Computed values

compound; symmetry; system; functional; result
chalcopyrite GaAlN₂; -; biaxial ε∥ = -2.25%, (001) plane; r²SCAN; "lowest optical-branch frequency at the BZ center (negative for an imaginary mode) 218.2 cm^-1; lattice thermal conductivity (κxx + κyy + κzz)/3 at 300 K 112.4 W/(m K); 300 K lattice thermal conductivity (LTC) transverse to the c axis 108.7 W/(m K); c-axis component of the lattice thermal conductivity tensor at 300 K 119.9 W/(m K); κl,avg (300 K, no isotope scattering) 119.3 W/(m K)"
SrPdAs; P6₃/mmc; same cell size and shape as SrPdP; LDA (VWN); density of states within about 0.2 eV of the Fermi energy 0.588 states/eV per atom